Simulation summary

With PBEsol, we obtain for O4SiW (space group Cmmm) a cell volume per atom of 9 Å^3/atom.
With r²SCAN+D3(BJ)-ATM, we obtain for a neutral Li interstitial in HfVO4 (space group P21) (24-atom cell) a total spin moment per cell of 5 Bohr magnetons and a maximum spin magnetic moment on a single atom of 1.148 Bohr magnetons.
With rev-vdW-DF2, we obtain for a neutral Pt vacancy (next to 3 Ge, 1 Si and 4 Ti) in Ti2Pt2GeSi (space group R3m) (24-atom cell, from the pure elements) (remark: doubtful: it includes the strain energy of another functional's geometry) a formation energy E_f of 2.8 eV.
Calculations on the (11-20) Al4CuPt surface (space group R-3m) (d_slab = 4.1 Å) with PBE yield a WF of 4.3 eV.
With r²SCAN+D3(BJ), we obtain for the (10-11) KO3Sb surface (space group R-3) (d_slab = 4.5 Å) an electron affinity (EA) of 2.7 eV.
With PBE0@PBE, we obtain for the (0001) phenacite-type Ge3N4 surface (d_slab = 7.7 Å) an electron affinity (EA) of 4.4 eV.
With SevenNet-l3i5 (machine-learned potential), we obtain for the (11-20) surface of MnFeNi (space group P3m1) (3.7 Å film) an E_surf of 2.2 J/m2.
With HSE06, we obtain for the (110) surface of Ba2Te3 (space group I41md) (4.7 Å film) a theoretical VBM–CBM gap of 2.0 eV.
Calculations on PbCdHgSeTe2 (space group Cm) with PET-MAD-S 1.6 (machine-learned potential) yield a cell volume per atom of 34 Å^3/atom.
With PBEsol, we obtain for the (010) surface of Al5PAs3Sb (space group Cm) (4.1 Å film) a theoretical minimum direct energy gap of 1.800 eV.
Calculations on the (001) Ge2LaTi surface (space group Cmcm) (d_slab = 4.1 Å) with PBE yield a DOS near E_F (about ±0.2 eV) of 1.317 states/eV per atom.
Calculations on a Sb dopant on a Bi site in Bi2CaMg2 (space group P-3m1) (1 in every 12 substituted) with PBEsol yield a substitution energy E_sub of -0.4 eV.
Calculations on the (11-20) surface of Ni2H (space group R-3m) (3.8 Å film) with PBE yield an E_surf of 1.9 J/m2.
With MACE-MPA-0+D3(BJ) (machine-learned potential), we obtain for a free-standing 2D crystal of ordered InSe0.5S0.5 (space group R3m) (layer count 4) an energy of cleavage of 0.3 J/m2.
Calculations on a neutral Mg monovacancy in cubic GeMg2 (24-atom host supercell) with LDA yield a total spin moment per cell of 0.000 Bohr magnetons and a maximum spin magnetic moment on a single atom of 0.000 Bohr magnetons.
With PBE, we obtain for a free-standing 2D crystal of Cl4MnZn a maximum spin magnetic moment on a single atom of 4.368 Bohr magnetons.
With LDA, we obtain for the (11-20) CCaN2 surface (space group R-3m) (d_slab = 9.3 Å) an electron affinity (EA) of 1.9 eV.
Calculations on CdGa3InMgO8 (space group R3m) with PBEsol yield an electron effective mass m* of 0.22 m0.
Calculations on the (111) surface of fluorite CdF2 (space group Fm-3m) (15.6 Å film) with PBEsol yield an E_surf of 0.4 J/m2.
Calculations on an Al dopant on a Ga site in hexagonal GaN (1 in every 24 substituted) with r2SCAN yield a substitution energy E_sub of -1.9 eV.
Calculations on Mn substituting for Cu (next to 6 Cu and 6 Rh) in Rh3AgCu4 (space group P3m1) (25% Mn) with PBEsol (remark: doubtful) yield a maximum spin magnetic moment on a single atom of 0.001 Bohr magnetons.
With MACE-MPA-0 (machine-learned potential), we obtain for LuNbO4 (space group P21) a cell volume per atom of 12 Å^3/atom.
With HSE06, we obtain for cuprite (Cu2O) a theoretical VBM–CBM gap of 2.1 eV. Experimentally, it has a band gap of 2.0 eV (bulk).
With HSE03, we obtain for a free-standing 2D crystal of BiGeScTe4 a theoretical largest gap near E_F of 1.142 eV and a theoretical energy of the lowest unoccupied state relative to the highest occupied state of 1.142 eV.
With HSE06@PBE, we obtain for the (0001) surface of α-quartz SiO2 (space group P3221) (9.1 Å film) a theoretical VBM–CBM gap of 5.5 eV. Measurements on bulk SiO2 (hexagonal, P3121) find a band gap of 8.9 eV (direct).
Calculations on simple cubic Ge with GFN1-xTB (tight binding) yield a DOS near E_F (about ±0.4 eV) of 0.524 states/eV per atom.
With PET-OMat-S (machine-learned potential), we obtain for a neutral Si monovacancy in Li2Si (space group R-3m) (24-site supercell, μ_Si at the Si-rich limit) a formation energy E_f of 0.9 eV.
Calculations on Si2V (space group Fddd) with PBE yield a DOS near E_F (about ±0.2 eV) of 0.477 states/eV per atom.
Calculations on the (111) L12 Fe3Ge surface (d_slab = 4.2 Å) with PBEsol yield a net magnetization of 1.7 Bohr magnetons per atom.
With r²SCAN+D4, we obtain for a free-standing 2D crystal of Bi2Te3 (space group R-3m) (1-layer-thick film) a formation energy of -0.2 eV/atom.
With PBEsol, we obtain for the (100) O6Sr2TiZr surface (space group I4/m) (d_slab = 8.4 Å) an average nearest-neighbor distance of 2.042 Å, a slab thickness d between the centres of the outermost atoms of 7.627 Å and a shortest interatomic distance d_min of 1.765 Å.
With r2SCAN, we obtain for a Mn dopant on a Cr site in CrCuS2 (space group R3m) (1 in every 7 substituted) a lattice constant a of 3.525 Å, a c of 18.32 Å, a mean distance between the dopant and its 7 nearest neighbours of 2.517 Å and a volume change per atom of 0.625 %.